Formula, Space group, Case, Method, Remark, Result
"indium gallium oxide (amorphous, 2 In per 1 Ga)", -, "O atom (bonded to 2 In and 1 Ga; to 3 In and 1 Ga without the defect; 1.72 Å from the defect) at interstitial H (charge -1; as a hydroxyl; nearest metals Ga at 2.3 Å, In at 2.4 Å, In at 2.5 Å, In at 2.7 Å and In at 2.8 Å)", LAK on r²SCAN geometries, "such values missed their lab check; a learned potential made the glass; it may ionize in a larger cell; metals trap two of the electrons, and in HSE06 such forms are almost never as stable as charge +1", ¹⁷O C_Q 5.03 MHz
Ru(0001) (clean), -, "band of the antisymmetric C-H stretch of CH2 bonded to C and three Ru (one mode per cell) at the reacting site after the step ZnEt* → Zn* + Et* (earlier: ZnEt2 dissociates at its bond to Et), computational cell 1.0 nm² in area", r²SCAN+rVV10, not checked against measurements; the product may have lower forms, IR intensity per cell with the field normal to the surface 0.2 km/mol
amorphous oxide with a metal composition of In:Ga:Zn = 10:1:1, -, "In atom (with a share of the trapped electrons; neighbours O at 2.16, 2.18 and 2.19 Å; nearest metal In at 3.20 Å; 1.82 Å from the defect) at an O vacancy (charge 0; the missing O was bonded to 4 In; nearest metals In at 1.8 Å, In at 2.0 Å, In at 2.4 Å, In at 2.7 Å and In at 3.9 Å)", DFT-r2SCAN, a learned potential made the glass, increase in s-electron count within the atomic sphere relative to the same atom without the defect 0.17
amorphous In-Ga oxide (In:Ga = 1:1), -, "O atom (neighbours Ga at 1.91 Å (which has 4 O), Ga at 1.97 Å (5 O), In at 2.11 Å (5 O)), defect-free, quenched sample 7, 1 eV broadening, energy scale calibrated to ZnO's measured peak", LAK with a full core hole on r²SCAN geometries, not checked against measurements; a learned potential made the glass, O K-edge σ_abs at peak 1 of 4 1.21 Mb; O K-edge absorption cross section at the 2nd of 4 peaks 0.70 Mb; photoabsorption cross-section σ at the 3rd of 4 O K-edge peaks 0.74 Mb; oxygen K-edge X-ray absorption cross section at peak 4 of 4 0.42 Mb
reaction Ru(tmm)(CO)3* → Ru(tmm)(CO)2* + CO* on Al-terminated RuAl(100) precovered with 16.1 H per nm², -, "1.61 nm² cell, tmm: trimethylenemethane", r²SCAN+rVV10//rev-vdW-DF2, the same calculation in rev-vdW-DF2 missed its lab check on clean surfaces' barriers, "intrinsic activation energy of the surface step, from the adsorbed reactant 0.84 eV; apparent activation energy relative to the gas-phase reactant -2.02 eV; ΔE_a,app (covered − clean), with gas-phase reference states -0.94 eV"
gaseous MnCp(CO)(NCMe), -, name: (acetonitrile)(carbonyl)(cyclopentadienyl)manganese, ωB97M-V//ωB97X-D3(BJ), a ground state's spin is unsure, multiplicity of the electronic ground state 3
ZrC, "Fm3̄m, No. 225", "cobalt diffusing by the vacancy mechanism, substitutional on the C site, paired with V_C", HSE06 on r²SCAN geometries, not checked against measurements; a hybrid on so coarse a k-mesh is unreliable in a metal; activation energies built on it missed their lab check, migration barrier in all three dimensions 2.83 eV
fourth transition state in the aqueous cleavage of the Si-O bond of SiF3-OGa(OH)2(H2O) (a cluster model of a silicate of Ga) by H3PO4, -, "3 further explicit waters, etchant at 1 mol/L, associative path; at this point: 2 H transfers", ωB97M-V/SMD//B3LYP-D4, -, WBI of the Si–O bond to the leaving group 0.46; intrinsic atomic orbital (IAO) charge on the Si center 1.94 e; IAO charge on the leaving O -0.82 e
clean Si(001)-2x1, -, "reaction B2H6(g) → BH3* + BH3* (dissociative adsorption; the two halves go to opposite ends of two neighbouring dimers) at whichever two nearby dimer atoms give the lowest path (bare Si and bare Si), slab model with a 2.36 nm² lateral cell", HSE06-D3(BJ)//r²SCAN+rVV10, r2SCAN+rVV10 missed its lab check on barriers, energy of the transition state above the separated reactants -0.31 eV
Ga₇AlAs₈, "F4̄3m, No. 216", "potassium incorporated on the aluminum sublattice, ordered phase of the alloy", DD-RSH-CAM, a further charge may be stable, highest stable charge state 0.00 e; minimum stable charge state -2 e
a shorted capacitor of polar (Pca21) Hf0.5Zr0.5O2 (001) between Ti-ended TiN(111) electrodes, -, "8 cation planes thick, ordered alloy, rock-salt TiN strained to fit the film, single domain, polarization counted from cubic fluorite, with Sn in place of all the outermost cations at its top interface, at the top electrode", LDA on r²SCAN+rVV10 geometries, the same calculation in r2SCAN+rVV10 missed its lab check; an interface reacted; includes any change in the interface's bonding, electron barrier change ΔΦ_n upon polarization switching (away from the electrode minus toward it) 0.77 eV
monoclinic ZrO₂, "P2₁/c, No. 14", "titanium-hafnium pair (Ti_Zr–Hf_Zr), spin-1/2 center with charge -1 and roughly C1 symmetry", PBEsol on HSE06 geometries, -, integrated spin density summed over all Hf sites 0.00 electrons; integrated spin density summed over all O sites 0.11 electrons; integrated spin density summed over all Ti sites 0.79 electrons; integrated spin density summed over all Zr sites 0.10 electrons
wurtzite ZnO, P63mc, "Sb on Zn's site, charge +2, 1 unpaired electron, no free-carrier scattering, 1e20 defects/cm³", HSE06 (partly with r²SCAN force constants) + T-matrix and Boltzmann transport, the same calculation in r2SCAN missed its lab check on dopants that give free carriers; leaves out scattering by the defect's spin or reorientation, ⟨τ_ph-def⁻¹⟩ at 1.5 THz (mass difference only) 0.90 ns⁻¹; ⟨τ_ph-def⁻¹⟩ at 2 THz (mass difference only) 4.5 ns⁻¹; ⟨τ_ph-def⁻¹⟩ at 3 THz (mass difference only) 31 ns⁻¹; ⟨τ_ph-def⁻¹⟩ at 4 THz (mass difference only) 20 ns⁻¹
hydroxylated rutile SnO₂(110) with 4.7 terminal OH and 4.7 bridging OH per nm², -, "reaction O-H* + GaCl3 → O-GaCl2* + HCl (first ligand exchange), slab model with a 1.29 nm² lateral cell", transition-state theory on RPBE//r²SCAN+rVV10, r2SCAN+rVV10 missed its lab check on barriers; a lower path may exist; other bonds change too; sensitive to the slab's thickness, common logarithm of the rate constant in s⁻¹ for the adsorbed reactant to cross the barrier at 100 °C 0.8; common logarithm of the rate constant in s⁻¹ for the adsorbed reactant to cross the barrier at 200 °C 3.4; common logarithm of the rate constant in s⁻¹ for the adsorbed reactant to cross the barrier at 300 °C 5.1; common logarithm of the rate constant in s⁻¹ for the adsorbed reactant to cross the barrier at 400 °C 6.3
hexagonal La₂O₃, -, "oxygen-hafnium pair (Oᵢ–Hf_La), q = +1, 6-coordinate O site, point group C1", PBEsol at r²SCAN's lattice, -, oxygen–oxygen bond distance in the defect centre 1.460 angstrom
WSi₂, "I4/mmm, No. 139", "freestanding 1.14 nm (110) film, 5-atomic-layer slab, ordered H adsorption on the top side at a coverage of 5.6 × 10¹⁴ atoms/cm²", DFT-r2SCAN, -, relaxed interlayer distance between layers 1 and 2 from the top 2.276 angstrom; relaxed interlayer distance between layers 2 and 3 from the top 2.281 angstrom; relaxed interlayer distance between layers 3 and 4 from the top 2.273 angstrom
a shorted capacitor of polar (Pca21) HfO2 (111) between Ru(0001) electrodes, -, "6 cation planes thick, hcp Ru strained to fit the film, abrupt single-domain model, polarization counted from cubic fluorite, with 1/2 O added and 1/2 H added for each outermost cation at its top interface, at the bottom electrode", r²SCAN+rVV10, this method missed its lab check; includes any change in the interface's bonding, electron barrier change ΔΦ_n upon polarization switching (away from the electrode minus toward it) -0.19 eV; effective screening length of the electrodes -0.026 angstrom
reaction 5 Ti(CH3)2Cp2(g) + 9 SiH2I2(g) → Ti5Si3(s) + 10 CpH(g) + 6 SiHI3(g) + 5 C2H4(g) + 6 H2(g), -, -, ωB97M-V with measured sublimation enthalpies and rev-vdW-DF2's formation energy of the solid, this method missed its lab check, ΔH_r at 298 K 4.91 eV
"lutetium-doped Hf₀.₅Zr₀.₅O₂ in the polar Pca2_1 phase, Lu on 6.25% of cation sites with compensating V_O on 1.56% of O sites", -, "-2% biaxially strained (001) film, disorder represented by a single Hf₁₅Zr₁₅Lu₂O₆₃ SQS, concerted polarization flip, polar and spacer layers exchanging roles", HSE06 on r²SCAN+rVV10 geometries, -, calculated band gap (at the transition state) 5.2 eV
"HBr adsorbed on H-terminated 4H-SiC(0001̄), with one H on each top C atom", -, "undissociated, 1.02 molecules/nm²", r²SCAN+rVV10, -, "minimum non-bonding H···H separation, adsorbate to surface 2.15 angstrom; largest Δd(Br-H) on adsorption 0.006 angstrom"
six-coordinate site of α-AlF₃(011̄2), -, "ligand transfer F* + Zn(C2H5)2 → C2H5* + ZnF(C2H5), which hands C2H5 to a top Al atom (originally bonded to 6 F), periodic surface cell, 1.92 nm² in area", rev-vdW-DF2//r²SCAN+rVV10, not checked against measurements, "adsorption energy of the reactant in the initial state, negative when bound -0.91 eV; energy change of reaction, separated reactants to products after desorption 0.78 eV"
a (111) superlattice of rock-salt SrO and BaO, -, "2 and 2 cation planes in turn, stress-free, space group R-3m, pseudocubic axes a ≤ b ≤ c", PBEsol on r²SCAN+rVV10 geometries, this method missed its lab check, "ε_∞,aa 4.12; b-axis optical permittivity 4.12; high-frequency relative permittivity parallel to the c axis 4.12"
β-Si3N4(0001) with 6.0 NH2 and 6.0 NH per nm², -, "band of the twist of NH2 bonded to Hf and Si (mixed with the wag of NH2 bonded to Hf and Si; the higher in wavenumber of 2 such; one mode per cell) at the reacting site before the step N-HfCl2(NH2)* + NH3 → N-HfCl(NH2)2* + HCl (earlier: HfCl4 binds at N-H and loses Cl as HCl, then NH3 replaces the grafted group's Cl with NH2, releasing HCl), 1.5 nm² cell", DFT-PBEsol, "not checked against measurements; rough, from few k-points", "infrared intensity per cell, sum of the two in-plane polarizations 240 km/mol"
reactant complex of the gas-phase abstraction Rh(EtCp)(chd) + CH3 → Rh(cyclo[C(CHCH3)CHCHCHCH])(chd) + CH4, -, "doublet; chd: 1,3-cyclohexadiene", ωB97M-V//ωB97X-D3(BJ), not checked against measurements, 298 K enthalpy referenced to the isolated reactants -5.2 kJ/mol
Au(111) (clean), -, "band of the antisymmetric N-C stretch of CH3 bonded to N (mixed with the rock of CH3 bonded to N; one mode per cell) at the reacting site after the step SiMe3(NMe2) → SiMe3* + NMe2*, computational cell 1.2 nm² in area", DFT-PBEsol, such values missed their lab check in r2SCAN+rVV10; the real surface's full reconstruction is left out; the product may have lower forms, vibrational frequency in the harmonic approximation 1142 cm⁻¹
bilayer of α-In2Se3-type Al2Te3 (fourfold side down) on α-In2Se3-type Al2Te3 (fourfold side up) in AcBbA CbBaC stacking, -, "stacking listed bottom to top, anions in uppercase", optB86b-vdW, not checked against measurements; sensitive to the choice of valence shells, energy relative to AcBbA BaAcB stacking -6.00 meV per unit cell; interlayer gap Δz between the interfacial atomic planes 3.447 angstrom
vacuum-separated Hf₀.₅Zr₀.₅O₂ (001) slab containing 6 cation planes and constructed from the non-centrosymmetric orthorhombic structure (space group Pca2_1), -, "polarization along c, alternating Hf and Zr planes, 1×2 surface cell, 2 × (OH⁻ on +P, H⁺ on −P), 2 Sm on Hf sites and 1 O vacancy per 53 Å² cell, dopants in the surface cation layer on the +P side", one-shot HSE06 on r²SCAN+rVV10 orbitals and geometries, not checked against measurements; includes a lasting rearrangement of the host; sensitive to the arrangement of H; the k-mesh can miss a band edge; 4f levels left out, ionization energy at the positive polar face 7.01 eV; ionisation energy I of the surface with negative bound charge 6.32 eV; E_ea (positively polarised face) 2.01 eV; χ (P⁻ surface) 1.32 eV; calculated band gap (counting any surface states) 5.0 eV
Cu(100) (clean surface), -, "Zr atom (bonded to 4 Cl, and to 5 Cu of the surface) of intact adsorbed ZrCl4, adsorbate coverage of 0.99 per nm²", PBEsol ΔSCF on r²SCAN+rVV10 geometries, "its lab check passed, but had no case like this; its calibration, in a metal, may not carry over; less sure for a transition metal in a compound", "binding energy of the Zr 3d5/2 photoemission line (zero at the Fermi level, calibrated using one measured line) 180.36 eV"
wet-etch step in which HF and H₃O⁺ in water jointly break the Al-O bond of the Al₂O₃ cluster model AlCl₂(H₂O)-OAl(OH)₂(H₂O), -, "with 3 extra waters treated explicitly, 1 mol L⁻¹ preassembled etchant, metal first coordinates the incoming group", LC-ωPBE-D3(BJ)/SMD//B3LYP-D4, "this method missed its lab check; the change with temperature is unreliable; the metal has fewer neighbors than in many solids, so may react far more easily than its film; the metal may hold too few waters; ωB97M-V's barriers on metals are below measured ones; forms with a further bridge, which can be much lower, were left out", log10 of the reaction rate per bond in 1/s from the Eyring equation at 80 °C with the preassociated etchant complex at 1 M 6.1
α-cristobalite SiO₂(101) with a single-silanol density of 4.9 nm⁻², -, "reaction O-AlMe2* + MeOH → O-AlMe(OMe)* + CH4 (co-reactant's ligand exchange; following O-H* + AlMe3 → O-AlMe2* + CH4; the grafted Al is bonded to one O and one OH of the surface), simulation box cross-sectional area: 1.63 nm2", rev-vdW-DF2//r²SCAN+rVV10, r2SCAN+rVV10 missed its lab check on barriers, forward barrier from the adsorbed state 0.81 eV; ΔE_TS (vs. separated reactants) -0.17 eV; E(TS) − E(adsorbed products) 1.12 eV
gas-phase formation of MoH₂(O)₂ and SiH₃Cl from MoH(O)₂Cl and SiH₄ via ligand exchange, -, -, ωB97M-V//ωB97X-D3(BJ), not checked against measurements, enthalpy of reaction at 298 K 59.2 kJ/mol; reaction free energy ΔG at 100 °C and 1 bar 56.9 kJ/mol; reaction free energy ΔG at 200 °C and 1 bar 56.3 kJ/mol; reaction free energy ΔG at 300 °C and 1 bar 55.7 kJ/mol; reaction free energy ΔG at 400 °C and 1 bar 55.1 kJ/mol
free-standing 6-cation-layer (0001) slab of hexagonal P-3m1 La₂O₃, -, "indexed on a 3.9 × 3.9 × 6.1 Å cell, 2×2 cell, bare, doped with 1 Si for La and 1 N for O per 53 Å² cell, dopants in the outermost cation layer", r²SCAN on r²SCAN+rVV10 geometries, not checked against measurements; includes a lasting rearrangement of the host, solution energy (taking up α-cristobalite and NH3 and giving off hexagonal La2O3 and H2O) 1.736 eV per Si; ΔE_vac(doped) − ΔE_vac(undoped) with ΔE_vac taken as dopant-side face minus far face -0.46 eV